At the r2SCAN level, an O atom (bonded to 2 In and 1 Zn; 3.52 Å from the defect) at an O vacancy (charge +2; the missing O was bonded to 2 In, 1 Ga and 1 Zn; nearest metals Ga at 2.2 Å, Zn at 2.4 Å, In at 2.4 Å, In at 3.0 Å and Zn at 3.4 Å) in amorphous InGaZnO4 (remark: such values missed their lab check; a learned potential made the glass) shows a ¹⁷O quadrupolar coupling constant C_Q of 3.98 MHz and an asymmetry parameter of the nuclear quadrupole interaction of 0.41.